* monoclinic HfO$_{2}$ (space group No. 14), aluminum–aluminum defect pair (Al$_{\mathrm{Hf}}$–Al$_{\mathrm{Hf}}$), N↑ − N↓ equivalent to 1 μB at q = +1 and 0 μB at q = 0: DD-r2SCAN (remark: the same atoms are lower as another defect; such values missed their lab check) effective vibrational energy ħΩ of the charge +1 state along the +1/0 configuration coordinate 29 meV, reorganization energy in charge state 0, from the optimized geometry of charge state +1 1.56 eV, S$_{HR}$ in charge state 0, from the geometry of charge state +1 48, effective vibrational energy ħΩ of the charge 0 state along the +1/0 configuration coordinate 29 meV, emission FWHM at 0 K for electron capture in charge state +1 0.58 eV
* (101) surface of α-cristobalite SiO$_{2}$ with 4.9 Q³ silanols per nm², reaction Al-O-H* + SiCl4 → Al-O-SiCl3* + HCl (next cycle's ligand exchange; following O-H* + AlMe3 → O-AlMe2* + CH4 and then O-AlMe2* + H2O → O-AlMe(OH)* + CH4 and then O-AlMe(OH)* + H2O → O-Al(OH)2* + CH4; the grafted Al is bonded to one O and one OH of the surface), A$_{cell}$ = 1.63 nm²: RPBE//r2SCAN+rVV10 (remark: r2SCAN+rVV10 missed its lab check on barriers; a barrierless path may exist; the starting surface has a lower form) activation energy, greatest rise from a minimum to a saddle point 0.40 eV, ΔE‡ relative to separated reactants 0.63 eV, reverse barrier, largest rise from a minimum to a saddle 0.94 eV, effective activation barrier E$_{eff}$ (maximum height of any state above any preceding state, desorption included) 0.63 eV